Relaxed structures from a DFT study of SiH(NMe2)3 adsorbed on bare β-Si3N4(0001)

They can include metastable forms and reference structures, such as a clean host or a free molecule. Learned potentials proposed many of the starting structures, and made any amorphous part.

A slab (C6H37N63Si46), relaxed in r2SCAN+rVV10 with the first 60 atoms held:
152
Lattice="13.1581 0 0 -6.5791 11.3953 0 0 0 28" pbc="T T F"
H 10.907 0.976 5
H 6.859 1.361 5
H 1.971 1.461 5
H 4.328 4.775 5
H 0.28 5.159 5
H 8.55 5.26 5
H -2.251 8.573 5
H 6.859 8.957 5
H 1.971 9.058 5
H 4.546 1.866 5.36
H -0.657 2.727 5.36
H 9.268 3.005 5.359
H -2.033 5.664 5.36
H 5.922 6.525 5.36
H 2.689 6.803 5.359
H 4.546 9.463 5.36
H -0.657 10.323 5.36
H -3.89 10.602 5.359
N 8.772 0 6.197
Si 10.487 0.212 6.197
Si 7.731 1.379 6.197
Si 1.52 2.207 6.197
N -0.203 2.392 6.197
N 4.609 2.426 6.197
N 8.752 2.779 6.197
N 2.193 3.798 6.197
Si 3.908 4.011 6.197
Si 1.152 5.177 6.197
Si 8.099 6.006 6.197
N -1.97 6.225 6.197
N 6.376 6.191 6.197
N 2.173 6.577 6.197
N -4.386 7.597 6.197
Si -2.672 7.809 6.197
Si 7.731 8.975 6.197
Si 1.52 9.804 6.197
N -0.203 9.989 6.197
N 4.609 10.023 6.197
N -4.406 10.375 6.197
N 4.386 0 7.649
N 10.985 1.02 7.649
N 1.97 1.372 7.649
N 6.782 1.406 7.649
Si 5.059 1.591 7.649
Si -1.152 2.42 7.649
Si 9.251 3.586 7.649
N -2.193 3.799 7.649
N 4.406 4.818 7.649
N 0.203 5.205 7.649
N 8.549 5.171 7.649
Si -1.52 5.389 7.649
Si 5.427 6.218 7.649
Si 2.672 7.384 7.649
N 4.386 7.597 7.649
N -2.173 8.617 7.649
N 1.97 8.969 7.649
N 6.782 9.003 7.649
Si 5.059 9.188 7.649
Si -1.152 10.017 7.649
Si -3.908 11.183 7.649
N 8.767 0.003 9.111
Si 10.494 0.185 9.066
Si 7.738 1.406 9.074
Si 1.5 2.222 9.056
N -0.231 2.358 9.108
N 4.653 2.425 9.112
N 8.735 2.823 9.117
N 2.187 3.809 9.135
Si 3.926 3.999 9.121
Si 1.157 5.21 9.112
Si 8.07 6.006 9.065
N -1.939 6.212 9.113
N 6.353 6.162 9.107
N 2.159 6.622 9.107
N -4.387 7.598 9.126
Si -2.657 7.782 9.066
Si 7.749 9.006 9.069
Si 1.491 9.806 9.066
N -0.231 9.954 9.113
N 4.658 10.02 9.113
N -4.41 10.411 9.112
N 10.881 1.029 10.539
N 6.807 1.322 10.543
N 2.045 1.433 10.502
N 8.624 5.24 10.534
N -2.253 8.636 10.534
N 6.823 8.944 10.547
N 2.042 9.045 10.53
N 4.397 0.006 10.599
Si -1.169 2.387 10.624
Si 9.25 3.603 10.638
N 10.967 3.785 10.617
N 4.338 4.845 10.592
N 0.213 5.15 10.585
Si -1.505 5.371 10.627
Si 5.408 6.207 10.617
Si 2.683 7.397 10.615
N 4.402 7.609 10.592
Si 5.087 9.184 10.634
Si -1.167 10.015 10.632
Si -3.893 11.214 10.625
Si 5.057 1.612 10.651
Si 1.357 2.373 11.711
Si 7.94 1.468 11.785
Si 7.952 6.181 11.762
Si -2.707 7.594 11.776
Si -5.195 9.09 11.786
Si 1.335 9.944 11.772
Si 3.861 11.364 11.781
N -0.218 2.276 12.002
N 4.664 2.45 12.029
Si 3.949 3.912 12.008
Si 1.217 5.321 11.98
N -1.965 6.198 12.037
N 6.377 6.208 12.004
N 2.146 6.65 11.989
N -0.245 9.94 12.045
N 4.648 9.995 12.05
N -4.381 10.441 12.046
N 8.747 2.829 12.051
N 2.166 3.796 12.212
N -4.374 7.624 12.264
N 2.184 11.393 12.257
H 3.622 6.71 13.586
H -0.442 3.417 13.738
N 3.979 4.624 13.803
N 0.723 5.218 13.791
H 5.32 6.256 13.752
H -1.36 4.917 13.898
H -0.344 7.02 13.879
C 4.316 6.057 14.113
C -0.462 4.391 14.223
H 1.385 7.194 14.207
H 5.939 3.996 14.264
Si 2.227 4.213 14.389
C 0.512 6.573 14.383
H 4.72 2.732 14.466
H 1.991 2.767 14.513
C 4.928 3.789 14.615
H 4.267 6.189 15.191
H -0.434 4.305 15.311
H 0.3 6.464 15.444
H 4.829 4.071 15.664
N 2.251 4.573 16.088
H 2.453 6.681 16.13
H 2.085 2.517 16.545
C 2.434 5.826 16.799
C 2.229 3.474 17.044
H 3.373 5.823 17.37
H 1.621 5.981 17.521
H 3.167 3.423 17.614
H 1.413 3.608 17.765

A slab (C6H37N63Si46), relaxed in r2SCAN+rVV10 with the first 60 atoms held:
152
Lattice="13.1581 0 0 -6.5791 11.3953 0 0 0 28" pbc="T T F"
H 10.907 0.976 5
H 6.859 1.361 5
H 1.971 1.461 5
H 4.328 4.775 5
H 0.28 5.159 5
H 8.55 5.26 5
H -2.251 8.573 5
H 6.859 8.957 5
H 1.971 9.058 5
H 4.546 1.866 5.36
H -0.657 2.727 5.36
H 9.268 3.005 5.359
H -2.033 5.664 5.36
H 5.922 6.525 5.36
H 2.689 6.803 5.359
H 4.546 9.463 5.36
H -0.657 10.323 5.36
H -3.89 10.602 5.359
N 8.772 0 6.197
Si 10.487 0.212 6.197
Si 7.731 1.379 6.197
Si 1.52 2.207 6.197
N -0.203 2.392 6.197
N 4.609 2.426 6.197
N 8.752 2.779 6.197
N 2.193 3.798 6.197
Si 3.908 4.011 6.197
Si 1.152 5.177 6.197
Si 8.099 6.006 6.197
N -1.97 6.225 6.197
N 6.376 6.191 6.197
N 2.173 6.577 6.197
N -4.386 7.597 6.197
Si -2.672 7.809 6.197
Si 7.731 8.975 6.197
Si 1.52 9.804 6.197
N -0.203 9.989 6.197
N 4.609 10.023 6.197
N -4.406 10.375 6.197
N 4.386 0 7.649
N 10.985 1.02 7.649
N 1.97 1.372 7.649
N 6.782 1.406 7.649
Si 5.059 1.591 7.649
Si -1.152 2.42 7.649
Si 9.251 3.586 7.649
N -2.193 3.799 7.649
N 4.406 4.818 7.649
N 0.203 5.205 7.649
N 8.549 5.171 7.649
Si -1.52 5.389 7.649
Si 5.427 6.218 7.649
Si 2.672 7.384 7.649
N 4.386 7.597 7.649
N -2.173 8.617 7.649
N 1.97 8.969 7.649
N 6.782 9.003 7.649
Si 5.059 9.188 7.649
Si -1.152 10.017 7.649
Si -3.908 11.183 7.649
Si 10.499 0.187 9.073
Si 7.76 1.394 9.067
Si 1.484 2.202 9.064
N -0.24 2.382 9.116
N 4.657 2.422 9.108
N 8.768 2.817 9.117
N 2.186 3.786 9.124
Si 3.917 3.976 9.063
Si 1.162 5.186 9.104
Si 8.082 6.01 9.065
N 6.353 6.144 9.114
N 2.168 6.588 9.098
N -4.386 7.596 9.097
Si -2.658 7.813 9.11
Si 7.747 8.991 9.056
Si 1.492 9.787 9.117
N -0.224 9.96 9.082
N 4.645 10.009 9.111
N -4.424 10.404 9.098
N 2.203 11.384 9.119
N -1.907 6.238 9.159
N 10.901 1.042 10.543
N 6.828 1.331 10.521
N 2.042 1.404 10.503
N 4.325 4.805 10.539
N 8.634 5.244 10.541
N 6.795 8.916 10.511
N 4.384 0.016 10.552
Si 5.11 1.57 10.62
Si -1.171 2.411 10.64
N 0.269 5.162 10.611
Si 5.41 6.174 10.628
Si 2.687 7.405 10.551
N 4.392 7.575 10.613
N -2.287 8.69 10.55
N 1.995 8.977 10.568
Si 5.07 9.175 10.627
Si -1.149 10.041 10.583
Si -3.887 11.181 10.603
Si 9.257 3.604 10.652
N -2.167 3.861 10.711
Si -1.445 5.451 10.676
Si 7.889 6.17 11.738
Si 7.927 9.048 11.746
Si 7.979 1.403 11.768
Si 1.386 2.293 11.761
Si 3.892 3.709 11.754
Si 3.837 11.355 11.78
N 2.217 6.482 11.945
N -0.235 9.992 11.931
N -0.192 2.308 11.996
N 4.695 2.36 12.048
N 8.747 2.796 12.03
Si 1.213 5.127 12.041
N 6.317 6.128 12.044
Si -2.667 7.912 12.03
N 4.668 10.001 12.029
N -4.397 10.394 12.014
N -1.648 6.514 12.114
N 8.745 7.585 12.139
Si 1.362 9.715 12.051
N 2.242 3.709 12.25
N 2.192 11.359 12.24
H 2.888 6.643 12.687
H -1.463 4.085 13.277
N 0.299 5.26 13.599
Si -0.765 6.974 13.638
H -1.234 10.202 13.623
N -2.307 8.389 13.728
C 1.646 8.814 13.675
H 2.609 8.292 13.779
C -0.672 4.198 14.011
H -0.168 3.244 14.116
H -2.946 10.37 14.071
N 0.516 8.035 14.204
C -2.044 9.773 14.204
H 1.756 9.684 14.342
H -3.559 6.794 14.431
H 2.046 6.088 14.522
H -4.228 8.426 14.646
C 1.308 5.31 14.698
C -3.316 7.828 14.667
H 1.794 4.338 14.795
H -1.352 6.427 14.873
H -1.094 4.503 14.968
H -1.787 9.721 15.262
H 0.786 5.542 15.627
H -2.89 7.858 15.671
C 0.483 8.222 15.656
H 0.387 9.286 15.907
H -0.348 7.694 16.122
H 1.412 7.859 16.123
